Calculations on the (100) surface of LaRhNiGa2 [P4/nmm] (8.5 Å film) with PBEsol+DMFT yield a largest persistent d-electron local moment in the paramagnet of 0.068 Bohr magnetons, a maximum instantaneous local moment of a d shell of 1.181 Bohr magnetons and an effective mass enhancement of 1.114.
With PBEsol+DMFT, we obtain for TiIrAl3 [#221] a largest persistent d-electron local moment in the paramagnet of 0.616 Bohr magnetons and a maximum instantaneous local moment of a d shell of 1.756 Bohr magnetons.
Calculations on the V_Pd⁰ defect (site 2 of 4) in Cr2Pd9Sb [#123] (24-atom supercell) with PBEsol+DMFT yield a largest persistent d-electron local moment in the paramagnet of 4.388 Bohr magnetons and a maximum instantaneous local moment of a d shell of 4.468 Bohr magnetons.
With PBEsol+DMFT, we obtain for the Ag_Mg defect in Rb2MgMnF6 [#123] (on 1 of 4 sublattice sites) (remark: not the ground state) a largest persistent d-electron local moment in the paramagnet of 4.891 Bohr magnetons and a maximum instantaneous local moment of a d shell of 4.901 Bohr magnetons.
Calculations on the V_Co⁰ defect (14-fold site) in FeCoAl [#156] (36-atom supercell) with PBEsol+DMFT yield a largest persistent d-electron local moment in the paramagnet of 2.389 Bohr magnetons and a maximum instantaneous local moment of a d shell of 2.659 Bohr magnetons.
Calculations on Ti2CrIr [#225] with PBEsol+DMFT yield a largest persistent d-electron local moment in the paramagnet of 0.671 Bohr magnetons and a maximum instantaneous local moment of a d shell of 2.065 Bohr magnetons.
With PBEsol+DMFT, we obtain for the Cu_Hf defect in CdI2-type hafnium(IV) sulfide (on 1 of 9 sublattice sites) a largest persistent d-electron local moment in the paramagnet of 0.027 Bohr magnetons and a maximum instantaneous local moment of a d shell of 0.318 Bohr magnetons.
Calculations on the Cl_Te defect (site 1 of 4) in Mo4S3SeTe4 [#156] (on 1 of 12 sublattice sites) with PBEsol+DMFT yield a largest persistent d-electron local moment in the paramagnet of 0.129 Bohr magnetons and a maximum instantaneous local moment of a d shell of 1.789 Bohr magnetons.
With PBEsol+DMFT, we obtain for RbK2Mn2F7 [#139] (remark: not the ground state) a largest persistent d-electron local moment in the paramagnet of 4.910 Bohr magnetons and a maximum instantaneous local moment of a d shell of 4.919 Bohr magnetons.
With PBEsol+DMFT, we obtain for the Nb_Zr defect (8-fold site) in Zr5MnSb3 [#193] (on 1 of 20 sublattice sites) a largest persistent d-electron local moment in the paramagnet of 3.095 Bohr magnetons and a maximum instantaneous local moment of a d shell of 3.366 Bohr magnetons.
With PBEsol+DMFT, we obtain for Ru3PtAl4 [R-3m] a largest persistent d-electron local moment in the paramagnet of 0.072 Bohr magnetons and a maximum instantaneous local moment of a d shell of 1.356 Bohr magnetons.
With PBEsol+DMFT, we obtain for a neutral La-on-Cu antisite in LaCuO3 [R-3c] (40-atom cell) a largest persistent d-electron local moment in the paramagnet of 0.149 Bohr magnetons and a maximum instantaneous local moment of a d shell of 0.955 Bohr magnetons.